First-principles data

crystal & symmetry & method & result \\
\hline
AuCu$_3$V$_4$O$_{12}$ & R$\bar{3}$ & PBE+U & lattice constant a 10.46 Å; lattice constant c 6.409 Å \\
IrCu5 & R-3m & PBEsol & lattice constant a 4.299 Å; lattice constant c 14.55 Å; density 10.91 g/cm³; mean distance to the nearest neighbour 2.386 Å; shortest distance from Cu to its first shell of neighbours 2.352 Å; longest distance from Cu to its first shell of neighbours 2.535 Å \\
Ba$_4$V$_2$O$_7$ & P2$_1$/c & PBE+U & lattice constant a 7.101 Å; lattice constant b 5.930 Å; lattice constant c 11.79 Å; β of the conventional cell 114.7 ° \\
AgLiBeS2 & I-4m2 & PBEsol & lattice constant a 3.560 Å; lattice constant c 11.79 Å; density 4.177 g/cm³; mean distance to the nearest neighbour 2.365 Å \\